Simulation summary

RPBE ΔSCF on r²SCAN+rVV10 geometries gives a surface Ni atom (bonded to 4 Si, and to Cl of the adsorbate; 0.2 Å above the adsorbate-free surface's top heavy atom) beside intact adsorbed InCl3 on clean NiSi(010) surface (indexed in Pnma with b as the shortest axis) (adsorption density 0.89 nm⁻²) (remark: its lab check passed, but had no case like this; the thin slab distorts; the surface is metastable, as it has a lower form; partly dissociated, with a bond stretched by over 18%; at best metastable, as a reacted form is lower) a Ni 2p3/2 BE shift from the substrate signal of -0.81 eV.

r²SCAN ΔSCF on r²SCAN+rVV10 geometries predicts that a Ni atom (in C3NiO3; bonded to 3 C, and to 3 Cu of the surface) of the adsorbed product of the step Ni(CO)4 → Ni(CO)3* + CO* on adsorbate-free Cu(111) (adsorption density 1.14 nm⁻²) (remark: not checked against measurements; the product may have lower forms; less sure for a transition metal in a compound) has an E_B(Ni 2p3/2) + Φ(adsorbate-free surface) − E_B(Ni 2p3/2 of Ni bonded to 4 C in gas-phase Ni(CO)4) of -2.80 eV, a Ni 2p3/2 binding-energy shift excluding final-state relaxation, with the pre-adsorption surface work function added (reference: Ni bonded to 4 C in gas-phase Ni(CO)4) of -0.30 eV and a final-state (FS) term of the Ni 2p3/2 CLS (ref. Ni bound to 4 C in Ni(CO)4 gas, adsorbate-free surface WF added) of -2.50 eV.

PBEsol ΔSCF on r²SCAN+rVV10 geometries gives a Ni atom (in C5H5Ni; bonded to 5 C, and to N of the surface) of reacted NiCp2 (split into C5H5Ni (on N) and C5H5 (on Ti)) on clean TiN(100) slab (adsorption density 0.86 nm⁻²) (remark: not checked against measurements; other products may be lower; less sure for a transition metal in a compound) an E_B(Ni 2p3/2) + Φ(adsorbate-free surface) − E_B(Ni 2p3/2 of Ni bonded to 4 C in gas-phase Ni(CO)4) of -6.12 eV.